GGA-PBEsol gives a (0 1 0) slab of InAl4As3Sb2 (Cm) (thickness t = 8.4 Å) a surface energy per unit area of 0.63 J/m^2.

GGA-PBEsol gives the (11-20) surface of BaLa2Pt (R-3m) (10.6 Å film) a surface energy per unit area of 0.76 J/m^2.

vdW-DF-cx predicts that the (101) surface of RhCu4Zn5 (P4/mmm) (8.7 Å film) (remark: doubtful: it includes the strain energy of another functional's geometry) has a surface energy per unit area of 2.25 J/m^2.

vdW-DF-C09 predicts that the (110) surface of ReGaSi (P4/nmm) (4.5 Å film) (remark: doubtful: it includes the strain energy of another functional's geometry) has a surface energy per unit area of 2.52 J/m^2.

PET-OMat-S (machine-learned potential) gives a (1 1 0) slab of Co4PtNi4 (I4/mmm) (thickness t = 21.2 Å) a surface energy per unit area of 2.67 J/m^2.

rigid-ion Morse (force field) gives a (0 0 1) slab of Li2O (P42/mnm) (thickness t = 18.4 Å) a surface energy per unit area of 1.04 J/m^2.

HSEsol gives a (0 0 1) slab of La2PdNiCu (P21/m) (thickness t = 14.0 Å) (remark: doubtful: it includes the strain energy of another functional's geometry) a surface energy per unit area of 1.10 J/m^2.

GGA-PBEsol predicts that a (1 0 0) slab of SrMg2PtIn (I4mm) (thickness t = 13.1 Å) has a surface energy per unit area of 0.85 J/m^2.

r²SCAN predicts that a (11-20) slab of In4NP3 (P3m1) (thickness t = 6.0 Å) has a surface energy per unit area of 0.62 J/m^2.

SevenNet-l3i5 (machine-learned potential) predicts that a (11-20) slab of Fe3Co3Ni (R3m) (thickness t = 6.2 Å) has a surface energy per unit area of 2.23 J/m^2.

rSCAN predicts that a (0 0 1) slab of SrSeO4 (I41/a) (thickness t = 12.1 Å) (remark: doubtful: it includes the strain energy of another functional's geometry) has a surface energy per unit area of 0.48 J/m^2.

EAM (force field) predicts that a (10-10) slab of Au5Al (P-62m) (thickness t = 4.3 Å) has a surface energy per unit area of 1.18 J/m^2.